Computed values

| Crystal | Space group | System | Functional | Remark | Result |
|---|---|---|---|---|---|
| theta-Al2O3 | - | (Si(Al) + Ga(Al)) complex, charge +1, C1 symmetry, atom: the defect's Si, with 4 O as neighbours | r²SCAN | - | on-site force constant (stiffest axis, with all other atoms held) 47.8 eV/Å²; on-site force constant (middle axis, with all other atoms held) 44.5 eV/Å²; on-site force constant (softest axis, with all other atoms held) 38.4 eV/Å² |
| acid attack by aqueous H3O⁺ on the silicon nitride model cluster Si(OH)3-NHSiH3 with hydrolysis of its Si–N bond | - | associative attack at 1 molar etchant, with 4 more water molecules included explicitly | LC-ωPBE-D3(BJ)/SMD//B3LYP-D4 | this method missed its lab check; in ωB97M-V/SMD it lies below a neighboring minimum, so is no barrier from that side | Gibbs energy of the second transition state relative to the separated reactants (H transfer, 25 °C) 20.0 kJ/mol |
| Ta substitution for W at the (112)[1-10] symmetric tilt GB in C11b-type WSi2 | - | 1 solute atom per 0.82 nm² | r²SCAN | not checked against measurements | segregation energy from a substitutional site in bulk WSi2 (negative if bound) (most stable site) -0.66 eV |
| product complex of the gas-phase ligand exchange Ir(acac)(cod) + TiCl4 → Ir(cod)Cl + Ti(acac)Cl3 | - | singlet; acac: acetylacetonate, cod: 1,5-cyclooctadiene | r²SCAN-D4//ωB97X-D3(BJ) | not checked against measurements | enthalpy at 298 K relative to the separated reactants -106.1 kJ/mol |
| AlN (000-1) surface, H-covered | - | reaction NH2(g) + H* → NH3(g) (abstraction by a radical) at a surface N atom, 0.75 ML H (per top-layer atom), cell area 1.00 nm² | r²SCAN+rVV10 | - | N-H distance at the transition state (a bond that the reaction forms) 1.26 Å; N-H distance at the transition state (a bond that the reaction breaks) 1.25 Å; lower bound on the transition state's imaginary frequency 1350 cm-1 |
| Pt2Si | I4/mmm | isolated 1.83 nm thick (112) slab, conduction along [11-1] at 300 K, 9 atomic planes thick | PBEsol + non-self-consistent spin-orbit coupling on rescaled r²SCAN geometries | not checked against measurements | ballistic conductance per width 11.7 G₀/nm; ballistic conductance per cross-sectional area 0.495 ×10¹⁵ S/m²; ratio to the bulk's ballistic conductance per area 0.654; ratio to the bulk's conductivity (at the same constant relaxation time) 0.426 |
| Cl-covered Ge(110) | - | neutral S atom on Ge's site, 1.36 nm² cell | RPBE//r²SCAN+rVV10 | r2SCAN+rVV10 missed its lab check; includes the strain of a crowded layer | segregation energy from the sixth atomic layer to the top atomic layer (negative if favourable) -0.79 eV; segregation energy from the sixth atomic layer to the third atomic layer (negative if favourable) -0.75 eV; segregation energy from the sixth atomic layer to the top atomic layer, with that site's Cl gone to the gas as ½ Cl2 (negative if favourable) -0.79 eV |
| monoclinic P21/c Hf0.5Zr0.5O2 with 12.5% cation-site Tm doping and 3.12% of O sites vacant for charge compensation | - | cell and ions relaxed to zero stress, single Hf14Zr14Tm4O62 SQS cell | HSE06 on r²SCAN+rVV10 geometries | not checked against measurements | energy relative to the polar Pca21 phase -41.4 meV per formula unit |
| polar orthorhombic (Pca21) HfO2 with Sr on 3.12% of the cation sites and Mo on 3.12% of the cation sites | - | fully relaxed, one Hf30SrMoO64 SQS, uniform switching through the tetragonal P4_2/nmc structure | LDA | the same calculation in r2SCAN+rVV10 missed its lab check; real films switch at far lower fields | intrinsic coercive field from the path's steepest slope (forward) 14.0 MV/cm; intrinsic coercive field from the path's steepest slope (backward) 13.5 MV/cm |
| titanium on the gallium site near the interface of a-HfO2 on a-InGa3Zn2O8 | - | 0.5 Å into the amorphous InGa3Zn2O8 from interface 2, at a site bonded to 4 O, Fermi level at the VBM of amorphous InGa3Zn2O8, against hcp Ti and α-Ga | HSE06 | one site in one model; includes a wider rearrangement of the stack; not converged with the cell's size; a hybrid's energy for a metal is a doubtful reference; not checked against measurements | formation energy (charge +1) -5.97 eV; formation energy (charge 0) -2.26 eV |
| the reactant complex of the gas-phase abstraction Co(Me-amd)2 + H → Co(CH3NC(CH3)NCH2)(Me-amd) + H2 | - | triplet; Me-amd: N,N'-dimethylacetamidinate | ωB97X-D3(BJ) | - | entropy at 298 K and 1 bar relative to the separated reactants -106.4 J/(mol K); Co-H distance (additional bond between the two reactants) 1.49 Å; Co-H Mayer bond order (additional bond between the two reactants) 0.89; total Hirshfeld charge on the first reactant's atoms 0.07 e; net spin population on the first reactant's atoms 2.10 |
| alpha-quartz SiO2 | P3221 | Al on Si's site next to S on O's site, charge +3, C1 symmetry, local vibrational mode: the only one, mainly a stretch of O-S, in a phonon gap | r²SCAN | the structure may be metastable in r2SCAN | share of the mode's kinetic energy (on an O 1.57 Å from the defect's S) 0.63; share of the mode's kinetic energy (on the defect's S) 0.26; angle of the motion from the c axis (for the defect's S) 5 degrees |
| TaBr5* dissociation into TaBr4* and Br* on Si-terminated TaSi2(10-12) with 7.9 preadsorbed Cl atoms per nm² | - | in-plane cell area 1.53 nm² | optB88-vdW//rev-vdW-DF2 | the same calculation in rev-vdW-DF2 missed its lab check on clean surfaces' barriers; the surface itself rearranges; counts from the reactant's rearranged layer; the top may be too high, as its layer is in a higher form than the reactant's; may include a further rebuilding of the surface; the clean surface was searched harder than the layer; it binds differently on the clean surface | energy of the transition state less that on the clean surface, both relative to the gas 2.31 eV |
| short-circuited metal-ferroelectric-metal capacitor with (001)-oriented Pca21 Hf0.5Zr0.5O2 and RuAl(110) electrodes | - | 8 cation planes thick, ordered alloy, CsCl-type RuAl strained to fit the film, abrupt single-domain model, polarization counted from cubic fluorite, with 1/2 O added for each outermost cation at its top interface, polarized away from the top interface, planes counted from the interface that the polarization points away from | r²SCAN+rVV10 | not checked against measurements | out-of-plane polar cation-anion offset in cation plane 1 0.30 Å; out-of-plane polar cation-anion offset in cation plane 2 0.27 Å; out-of-plane polar cation-anion offset in cation plane 3 0.29 Å; out-of-plane polar cation-anion offset in cation plane 4 0.29 Å; out-of-plane polar cation-anion offset in cation plane 5 0.29 Å; out-of-plane polar cation-anion offset in cation plane 6 0.29 Å |
| TiB2 | P6/mmm | Au migration by the vacancy mechanism, on Ti's site, paired with a vacancy of Ti | optB86b-vdW on r²SCAN geometries | the same calculation in r2SCAN missed its lab check; may not be converged with the cell's size; an upper bound | activation energy of diffusion at a fixed vacancy concentration 4.70 eV |
| initially adsorbate-free Cu(111) slab with O added at an areal density of 4.6 nm⁻² | - | recoil ejection of Cu from the surface, Cu kicked along the outward surface normal, bonded to the surface by 9 Cu-Cu and 1 Cu-O bonds, 1.10 Å beneath the topmost atom, 0.66 nm² supercell, T = 0 K | PBEsol on r²SCAN geometries | the same calculation in r2SCAN missed its lab check on differences between elements' cohesive energies | frozen-atom removal energy (to take neutral Cu far away with every atom frozen) 5.41 eV |